Calculated properties

amorphous InGaZnO4 (cooled at 270 K/ps), Zn atom (bonded to 3 O at 1.90 to 1.97 Å), defect-free, quenched sample 8 | r2SCAN with semicore states (remark: such values missed their lab check; a learned potential made the glass) | C_Q(⁶⁷Zn) 48.2 MHz
Si(001)-(2×1):H surface (termination intact outside the sites involved), band of the rock of GeH3 bonded to Ge (mixed with the rock of GeH3 bonded to Si; 2 modes per cell) at the reacting site after the step Ge2H6(g) → GeH3* + GeH3* (at neighbouring atoms of two dimers in one row (bare Si and bare Ge)), cell area 2.4 nm² | r2SCAN+rVV10 (remark: the product may have lower forms) | intensity-weighted centroid of the harmonic frequencies 463 1/cm | ω_harm (D in place of H) 337 1/cm
OH-terminated amorphous TiO2 (4.1 OH nm⁻²), reaction O-H* + MoO2Cl2 → O-MoO2Cl* + HCl at a full inhibitor layer of butylphosphonic acid (bound by BuPO3H2 + OH* → PC4H10O3* + H2O; 3.4 per nm²), 1.46 nm² supercell | optB88-vdW//r2SCAN+rVV10 (remark: not checked against measurements; a higher saddle may lie on the way; an unconfirmed saddle; one patch of a glass that a learned potential made) | E_TS − E(separated reactants) 2.26 eV | activation energy from the adsorbed state 3.00 eV | ΔE‡ shift of the TS level by the inhibitor (inhibited − uninhibited, best site on each) 3.03 eV
the aqueous equilibrium [Ru(H2O)6]³⁺ + C2H3O2⁻ ⇌ [Ru(C2H3O2)(H2O)5]²⁺ + H2O, ligand, in any protonation state: acetate | ωB97M-V/SMD//B3LYP-D4 with 12 explicit outer waters (remark: this method missed its lab check; the method's mean absolute error on like measurements is 1.8 log units; a structure keeps a stray imaginary mode) | log10 of the stability constant at 25 °C 5.4 | Δ_rG⦵(25 °C) -30.8 kJ/mol
amorphous Al2O3 with a surface OH density of 7.2 nm⁻², Cl atom (bonded to In, and to Al of the surface) of intact adsorbed InCl3, at a coverage of 0.90/nm² | HSE06 ΔSCF on r2SCAN+rVV10 geometries (remark: its lab check passed, but had no case like this; one small patch, and a learned potential made the glass; the surface is metastable, as it has a lower form; a bond of the surface opens) | chlorine 2p3/2 ionisation energy referred to the adsorbate-free surface's vacuum level after calibration against a single measured line 203.59 eV
pseudomorphic Fe film on Pd(111) | GGA-PBEsol (remark: the same calculation in r2SCAN+rVV10 missed its lab check on wetting; a layer relaxed to another structure in this method) | layer 2 addition energy per atom, relative to the equilibrium bulk metal 0.18 eV | layer 3 addition energy per atom, relative to the equilibrium bulk metal 0.31 eV
SiH3CH3 on the Si-terminated PtSi(011) surface (axes b < a < c) | r2SCAN+rVV10//rev-vdW-DF2 (remark: the same calculation in rev-vdW-DF2 missed its lab check on binding energies) | Gibbs free energy change on adsorption (harmonic) at 200 °C and 10 Pa 0.72 eV | Gibbs free energy change on adsorption (harmonic) at 300 °C and 10 Pa 0.92 eV | Gibbs free energy change on adsorption (harmonic) at 400 °C and 10 Pa 1.12 eV
gas-phase reaction SiH3OH → SiH2O + H2 | ωB97M-V//PBE0-D3(BJ) (remark: not checked against measurements) | ΔH_298K of reaction 189.0 kJ/mol
monoclinic Ga2O3, C dopant on an O site (CO), charge +3, spin 1/2, on the O site with 3 Ga at a mean 1.91 Å, about C1 symmetry, nucleus: Ga with 5 O at 1.88 to 2.04 Å, 2.48 Å from the atom with the most spin | r2SCAN on HSE06 geometries (remark: this charge is never the stable one; the isotropic part lacks core polarization; in a test radical the isotropic part was over 25% off the all-electron value) | A_iso(⁶⁹Ga) -30.3 MHz | Ga-69 dipolar hyperfine constant A_dip (A∥ = A_iso + 2A_dip) 7.28 MHz
Si3N4 (amorphous), reaction Si-N + H2S → Si-SH + H-N of one molecule with one Si-N bond, local geometry of one bond selected for a low transition state: length 1.78 Å, Si–N–Si angles involving it 116° and 125°, 4 N nearest neighbours at the attacked Si, 3 Si at the leaving N | r2SCAN+rVV10 (remark: this method missed its lab check on reaction energies; a learned potential made the glass; other bonds change too; the molecule splits at another bond first; the attacked bond doesn't fully break) | free energy change of the reaction at 25 °C with every gaseous species at 1 bar 3.19 eV | free energy change of the reaction at 400 °C with every gaseous species at 1 bar 3.89 eV | free energy change of the reaction at 900 °C with every gaseous species at 1 bar 4.78 eV
aqueous cleavage of the Ge-S bond of Ge(OH)3-SGeH3 (a cluster model of sulfur-passivated germanium) by H2O2 (keeping its O-O bond), 3 added explicit waters, c(etchant) = 1 mol/L, along the associative path | LC-ωPBE-D3(BJ)/SMD//B3LYP-D4 (remark: this method missed its lab check) | G(reactant complex) − G(separated reactants) at 25 °C 20.3 kJ/mol | relative Gibbs free energy of TS1 (Ge-O bond forming and 2 H transfers, 25 °C, separated reactants set to zero) 75.4 kJ/mol | Gibbs energy change from the separated reactants to the first intermediate (adduct) at 25 °C 67.1 kJ/mol | Gibbs free energy change from the isolated reactants to the second transition state (hydrogen transfer) at 25 °C 104.8 kJ/mol | relative Gibbs energy of the adduct INT2 (25 °C, separated reactants as zero) 87.2 kJ/mol | G_rel of the 3rd TS (Ge-S bond-breaking step, T = 25 °C, zero at isolated reactants) 89.5 kJ/mol
clean TiN(100) surface, surface Ti atom (bonded to 5 N, and to N of the adsorbate; 0.1 Å below the adsorbate-free surface's top heavy atom; one of 2 alike) beside the adsorbed product of the step Hf(NEtMe)4 → Hf(NEtMe)3* + NEtMe*, at a coverage of 0.86/nm² | PBEsol ΔSCF on r2SCAN+rVV10 geometries (remark: its lab check passed, but had no case like this; the product may have lower forms) | Ti 2p3/2 chemical shift referenced to the substrate's own Ti 2p3/2 line -0.11 eV
aqueous cleavage of the Si-C bond of Si(OH)3-CH2NH2 (a cluster model of a low-k film, as made or after a plasma) by HF2⁻, 3 added explicit waters, c(etchant) = 1 mol/L, along the associative path | ωB97M-V/SMD//B3LYP-D4 (remark: this method missed its lab check) | G(reactant complex) − G(separated reactants) at 25 °C -18.4 kJ/mol | Gibbs energy of activation Δ‡G for TS1 measured from the isolated reactants (formation of the Si-F bond, 25 °C) 6.3 kJ/mol | ΔG(INT) vs. separated reactants (adduct, 25 °C) -8.3 kJ/mol | Gibbs free energy change ΔG on going from the separated reactants to the second TS (Si–C scission and hydrogen transfer) at 25 °C 86.3 kJ/mol | Gibbs free energy change from the separated reactants to the product complex at 25 °C -121.2 kJ/mol
antiferrodistortive SrTiO3, Sr-site vacancy (VSr), charge -2, atom: O with 2 Ti at 1.91 to 1.95 Å and 3 Sr at 2.61 to 2.78 Å, 2.9 Å from the defect | PBEsol ΔSCF on r2SCAN geometries (remark: such values missed their lab check) | oxygen 1s core-electron binding energy minus its value at the same site in the defect-free lattice 0.08 eV | O 1s BE shift referenced to the mean over O sites in the pristine host 0.08 eV
a free-standing (100) film of 6 cation layers cut from antipolar orthorhombic (Pbca) HfO2, indexed on a 10.0 × 5.2 × 5.0 Å cell, with 2 × (O replaced by NH) on each face per 26 Å² cell | one-shot HSE06 on r2SCAN+rVV10 orbitals and geometries (remark: not checked against measurements) | specific surface energy (mean of both faces, relative to the crystal and free NH3 and H2O at 0 K) 2.94 J m⁻² | E_form referenced to monoclinic P21/c bulk and free molecular NH3 and H2O at 0 K 861.4 meV per cation | bulk energy difference ΔE, parent phase minus monoclinic (P21/c) phase 56.9 meV per cation | E_sub per O replaced by NH (referenced to the clean slab, NH3 consumed, H2O formed, negative if favored) 0.807 eV
bare Ru(0001) slab, reaction HfCpCl3 → C5H4Cl3Hf* + H* (by C-H scission; HfCpCl3 = trichloro(cyclopentadienyl)hafnium) at a full inhibitor layer of butanethiol (bound by BuSH → C4H9S* + ½ H2; 5.7 per nm²), less one molecule per cell,, 1.57 nm² surface unit cell, gas-phase pressure of 10 Pa | transition-state theory on r2SCAN+rVV10 (remark: not checked against measurements; an unconfirmed saddle; assumes that the H is carried off; with estimated vibrations) | log10 of the net rate per site in s⁻¹ at 150 °C, ignoring competing reactions -7.4 | log10 of the net rate per site in s⁻¹ at 250 °C, ignoring competing reactions -6.4 | log10 of the net rate per site in s⁻¹ at 350 °C, ignoring competing reactions -5.6